Within SevenNet-0 (machine-learned potential), SrAu3Ni2 [No. 191] (remark: without LO-TO splitting) is found to have a maximum zone-center phonon frequency (no LO-TO splitting) of 245 1/cm.